Calculated properties

## Cd$_{4}$As$_{2}$I$_{3}$ (Pa$\bar{3}$)
r2SCAN0 results
formation energy: -0.55 eV per atom